We ran HSEsol on Pb₄CGe₃ [P4̄m2] (+1.5% (001) biaxial strain) and found that its density of states N(E) averaged over approximately EF ± 0.2 eV is 0.218 states/eV per atom, its strain energy Es is 3.078 meV/atom and its direction-averaged in-plane stress σip (positive for tension) is 1.100 GPa. We ran WC on W₂VNb [F4̄3m] and found that its density of states N(E) averaged over approximately EF ± 0.2 eV is 0.777 states/eV per atom and its Fermi velocity averaged over the Fermi surface is 5.979 10⁵ m/s. When L12 Pd₃Ti ((111) plane strained biaxially by +1.5%, remaining dimensions unchanged) is calculated with OFR2 (remark: doubtful: the average over energy may be far from the value at the Fermi level itself, and can even change the other way), the density of states N(E) averaged over approximately EF ± 0.2 eV is 0.535 states/eV per atom. When RhSi₂ [Fm3̄m] is calculated with DFT-LDA, the density of states N(E) averaged over approximately EF ± 0.2 eV is 0.318 states/eV per atom and the Fermi velocity averaged over the Fermi surface is 8.465 10⁵ m/s. We ran vdW-DF3-opt2 on Pd2Cu2InSn [I4mm] (+0.8% biaxial strain in the (110) plane) and found that its density of states N(E) averaged over approximately EF ± 0.2 eV is 0.397 states/eV per atom. When ordered TaMo₀.₅W₁.₅ [Cmmm] is calculated with r²SCAN+D3(BJ)-ATM, the density of states N(E) averaged over approximately EF ± 0.2 eV is 0.485 states/eV per atom. When CoPdO₂ delafossite (+1.6% (101̄0) biaxial strain) is calculated with r²SCAN+SOC, the density of states N(E) averaged over approximately EF ± 0.2 eV is 0.139 states/eV per atom, the strain energy Es is 7.619 meV/atom and the direction-averaged in-plane stress σip (positive for tension) is 7.384 GPa. We ran HSE06 hybrid DFT on La2CoRh2Ni [C2/m] (+1.6% uniaxial strain along [010]) and found that its density of states N(E) averaged over approximately EF ± 0.2 eV is 0.518 states/eV per atom, its strain energy Es is 1.184 meV/atom and its σ_uniaxial (tensile > 0) is 1.390 GPa. We ran HSE06 hybrid DFT on ZnFeZr₂ [P4/mmm] and found that its density of states N(E) averaged over approximately EF ± 0.2 eV is 0.444 states/eV per atom, its DOS spin polarization near EF is -3.35 % and its largest local spin magnetic moment μ_spin is 2.680 Bohr magnetons. When Ga₂Cd₂Sr [I4/mmm] is calculated with r2SCAN meta-GGA, the density of states N(E) averaged over approximately EF ± 0.2 eV is 0.350 states/eV per atom, the directionally averaged bare plasma frequency is 5.627 eV, the unscreened plasma energy in the basal plane is 5.076 eV, the ħω_p,c is 6.593 eV, the ρ0λ averaged over transport directions is 14.99 10⁻¹⁶ Ω m² and the ρλ figure of merit for basal-plane transport is 17.82 10⁻¹⁶ Ω m². We ran SG4 on MoPt2-type Pt₂V [Immm] (-1.5% (010) biaxial strain) and found that its density of states N(E) averaged over approximately EF ± 0.2 eV is 0.646 states/eV per atom, its Fermi velocity averaged over the Fermi surface is 4.981 10⁵ m/s, its strain energy Es is 7.737 meV/atom and its direction-averaged in-plane stress σip (positive for tension) is -5.840 GPa. We ran HSE06 hybrid DFT on InCd₃La₆ [Pmm2] (lattice parameters set to La₆Tl₃In values) (remark: doubtful: it relaxed to a cell whose proportions differ from the given one's by over 8%) and found that its density of states N(E) averaged over approximately EF ± 0.2 eV is 0.935 states/eV per atom. We ran DFT-LDA on LaLuC₂ [R3̄m] and found that its density of states N(E) averaged over approximately EF ± 0.2 eV is 1.263 states/eV per atom. We ran DFT (PBEsol) on inverse Heusler GaNiFe₂ and found that its density of states N(E) averaged over approximately EF ± 0.2 eV is 0.558 states/eV per atom, its Fermi velocity averaged over the Fermi surface is 3.621 10⁵ m/s, its DOS spin polarization near EF is -11.55 % and its largest local spin magnetic moment μ_spin is 2.616 Bohr magnetons. We ran vdW-DF on InIr₂Mg [Fm3̄m] and found that its density of states N(E) averaged over approximately EF ± 0.2 eV is 0.311 states/eV per atom and its Fermi velocity averaged over the Fermi surface is 8.502 10⁵ m/s. We ran r2SCAN meta-GGA on BaAuGe [P-6m2] and found that its density of states N(E) averaged over approximately EF ± 0.2 eV is 0.818 states/eV per atom, its Fermi velocity averaged over the Fermi surface is 3.545 10⁵ m/s, its directionally averaged bare plasma frequency is 4.154 eV, its unscreened plasma energy in the basal plane is 4.946 eV, its ħω_p,c is 1.687 eV and its ρ0λ averaged over transport directions is 17.20 10⁻¹⁶ Ω m². When MgIrGa [I4mm] is calculated with DFT-LDA, the density of states N(E) averaged over approximately EF ± 0.2 eV is 0.396 states/eV per atom and the Fermi velocity averaged over the Fermi surface is 3.492 10⁵ m/s. When Ga₂Mg₂BaLi₂ [R3̄m] (lattice parameters set to Li₂BaMg₂Si₂ values) is calculated with HSE06 hybrid DFT, the density of states N(E) averaged over approximately EF ± 0.2 eV is 0.493 states/eV per atom. When NbO [Pm3̄m] (7.5 GPa) is calculated with HSE03, the density of states N(E) averaged over approximately EF ± 0.2 eV is 0.276 states/eV per atom. We ran TM on UCdNAs [R-3m] and found that its density of states N(E) averaged over approximately EF ± 0.2 eV is 0.953 states/eV per atom, its DOS spin polarization near EF is 83.72 % and its largest local spin magnetic moment μ_spin is 1.120 Bohr magnetons. When MnP-type PdSi [Pnma] (-2% biaxial strain in the (001) plane) is calculated with optB88-vdW, the density of states N(E) averaged over approximately EF ± 0.2 eV is 0.287 states/eV per atom, the strain energy Es is 7.023 meV/atom and the direction-averaged in-plane stress σip (positive for tension) is -3.774 GPa. When W₂TaHf₂N₅ [P3m1] (lattice parameters set to Ti₂TaW₂N₅ values) is calculated with r2SCAN meta-GGA, the density of states N(E) averaged over approximately EF ± 0.2 eV is 0.246 states/eV per atom. We ran DFT (PBEsol) on AlCuW [Imma] (lattice parameters set to TaCuAl values) and found that its density of states N(E) averaged over approximately EF ± 0.2 eV is 0.347 states/eV per atom, its directionally averaged bare plasma frequency is 3.111 eV and its ρ0λ averaged over transport directions is 22.77 10⁻¹⁶ Ω m². We ran DFT-LDA on In₄CuNi [P4/mmm] (6 GPa) and found that its density of states N(E) averaged over approximately EF ± 0.2 eV is 0.334 states/eV per atom.